Simulation summary

Task: estimate the PBE result for the monoclinic Fe3Ni2 (1 1 0) surface (space group C2/m) (slab thickness = 3.7 Å).
Answer: net magnetic moment 1.97 μB/atom

Q: What does optB86b-vdW give for the (100) surface of Co3B (space group Pnma) (7.6 Å film)?
A: The net magnetic moment is 0.87 μB/atom.

Task: estimate the PBE result for VMoCo3Ni (space group C2) (remark: doubtful).
Answer: net magnetic moment 0.28 μB/atom

Q: What does LDA+U give for a two-dimensional crystal of CdCl2-type CoCl2 (2L)?
A: The net magnetic moment is 1.00 μB/atom.

Q: What does PBEsol give for the orthorhombic FeB (0 0 1) surface (space group Pnma) (slab thickness = 5.9 Å)?
A: The net magnetic moment is 0.86 μB/atom.

Q: What does PBEsol give for the cubic VNiSi (1 1 0) surface (space group F-43m) (slab thickness = 5.7 Å)?
A: The net magnetic moment is 0.09 μB/atom.

Q: What does r²SCAN+rVV10 give for a two-dimensional crystal of CdI2-type FeI2 (layer count 1) (remark: not the ground state)?
A: The net magnetic moment is 1.33 μB/atom.

Task: estimate the PBEsol result for the orthorhombic Fe6Co5Ni (0 1 0) surface (space group Cmmm) (slab thickness = 17.8 Å).
Answer: net magnetic moment 2.15 μB/atom

Task: estimate the r²SCAN result for the orthorhombic FePtNi2 (1 1 0) surface (space group Pmmm) (slab thickness = 8.5 Å).
Answer: net magnetic moment 1.25 μB/atom

Task: estimate the PBE result for a (010) film of Fe2Co (about 8 Å thick ({110} on the underlying cubic axes), with Ru for the outermost Fe).
Answer: net magnetic moment 1.39 μB/atom

Task: estimate the PBEsol result for the (001) surface of Cr3S4-type FeTi2S4 (space group C2/m) (10.5 Å film).
Answer: net magnetic moment 0.39 μB/atom

Task: estimate the r²SCAN result for a (010) slab of MgZn2O3 (~15 Å slab cut parallel to {110} of the cubic parent structure, with Co occupying the outermost Zn sites).
Answer: net magnetic moment 0.33 μB/atom